formula  theory  remark  result
F_O defect in a-Ga-Zn-O (Ga/Zn = 1/2)  DD-PBE0  a learned potential made the glass; not checked against measurements; a lower hop is often missed; one hop doesn't show how mobile it is; the sites that gave a value needn't be typical  standard deviation over sites of the lowest single-hop barrier (charge +1, F moves to another place) 0.43 eV
interstitial oxygen in amorphous indium gallium zinc oxide (In:Ga:Zn = 10:1:1)  HISS  a learned potential made the glass; not checked against measurements; it may sooner change its charge at most sites; a lower hop is often missed  standard deviation over sites of the lowest single-hop barrier (charge -2, the spare oxide ion moves on) 0.37 eV; standard deviation over sites of the lowest single-hop barrier (charge 0, the O-O bond passes to another pair of O) 0.37 eV
O vacancy occupied by two H in amorphous Ga-Zn oxide with Ga:Zn = 1:5  DD-PBE0  a learned potential made the glass; not checked against measurements  standard deviation over sites of the lowest single-hop barrier (charge 0, from two H on metals to one H on metal and a hydroxyl) 0.48 eV; standard deviation over sites of the lowest single-hop barrier (charge 0, from two H on metals to H2) 0.33 eV